DFT results

Formula	Space group	System	Functional	Remark	Result
PtSn2V2Se10	Cm	2D form, 1-layer	rVV10	not the ground state; doubtful	electronic density of states near the Fermi level (within about 0.2 eV) 0.375 states/eV per atom; spin polarization P close to the Fermi level 22.22 %; maximum site-projected spin moment 1.144 μB
Na2TlPO4	I-42m	(100) surface, 5.6 Å film	PBEsol+D3(BJ)	-	E_vac − E_VBM 5.09 eV
IrGe4	P3121	Sb substituting for Ir, 1 in 6	SevenNet-0 (machine-learned potential)	-	substitution energy 2.36 eV
Ba3Mg2	P4/mmm	(110) surface plane, 6.0 Å thick film	DFT (r2SCAN)	-	mean nearest-neighbour distance 3.651 Å; height difference between the highest and lowest nuclei in the film 4.380 Å; minimum nearest-neighbour distance 3.503 Å